Calculated properties

formula & space group & experimental value & theory & result \\
\hline
LiLuZnWO6 & #4 & - & r²SCANh & computed E_gap 4.6 eV \\
CoO & #136 & CoO (rock-salt, Fm-3m): Néel temperature = 293 K & r²SCAN linear response, Monte Carlo & antiferromagnetic ordering temperature T_N from linear-response exchange parameters 52 K \\
MgSc2MoO6 & R3 & - & r2SCAN & ρ 4.50 g/cm^3; formation energy with respect to competing phases 123 meV atom⁻¹; E_coh 6.30 eV per atom \\
BaB5O4(110) surface & #31 & - & r2SCAN & E_surf 1.5 J m⁻² \\
MgTiWO6 & #143 & - & r2SCAN & ρ 6.07 g/cm^3; E_coh 6.25 eV per atom \\
FeSnSe2O6 & #2 & - & r²SCAN+U+rVV10 & computed direct band gap 0.79 eV \\
MnFe2IrO6 & #73 & - & r²SCAN+U & maximum on-site magnetic moment 3.94 μ_B; magnetic polarization J 0.44 T; FM stabilisation energy against the most favourable competing order -79 meV per magnetic atom \\
Bi3InO6 & #148 & - & HSE06 & computed E_gap 3.4 eV \\
Pb3Os2O8(11-1) surface & #10 & - & r2SCAN & E_surf 0.3 J m⁻² \\
SrZrO3 & #74 & - & AFQMC on cohesion (against r²SCAN) & cohesive energy correction ΔE_coh from AFQMC 0.05 eV per atom \\
Ti2Zn3Ge & Cmcm & - & r2SCAN & total magnetic moment per atom 0.0 μB/atom \\
VNi3P3 & #8 & - & r²SCAN+rVV10 & cell volume per atom 12 Å³ per atom \\
ZrNb3Mn8 & #8 & - & r2SCAN & shear modulus 96 GPa; elastic modulus 218 GPa \\
BiMoS3 & #4 & - & r²SCAN+rVV10 & total magnetic moment per atom 0.0 μB/atom \\
delafossite LaCuO2 & R-3m & - & r²SCAN+U+rVV10 & ρ 5.42 g/cm^3 \\
Li6Ta4Mn5H30 & #82 & - & r2SCAN & K0 102 GPa \\